DFT results

DFT-r2SCAN gives Ti3Co2Pd2As4 (space group Pm) a ΔEf of -0.7 eV per atom.

r2SCAN+rVV10 predicts that Y6Ge2PTe3 (space group C2/m) has a ΔEf of -1.6 eV per atom.

DFT-r2SCAN predicts that La2MgPd4Al3 (space group P-4m2) has a ΔEf of -0.8 eV per atom.

r2SCAN+rVV10 predicts that C2H8N2O3 (space group Pna21) has a ΔEf of -0.4 eV per atom.